TASK on r²SCAN geometries predicts that bulk AlN (P63mc) in which arsenic occupies 2.78% of the nitrogen positions (impurity density 1.3×10²¹ cm⁻³) (periodic array of neutral dopants, at the undoped r2SCAN lattice, no spin-orbit coupling) (remark: not checked against measurements; the valence band edge is ill-defined) has a computed average energy of the As p in-gap band measured from the valence-band maximum of 0.84 eV, a computed bottom of the As p level in the gap, above the valence band edge of 0.53 eV, a computed top of the As p level in the gap, above the valence band edge of 1.13 eV, an occupancy of the As p level in the band gap of 100 % and an As share of the in-gap As p level of 39 %.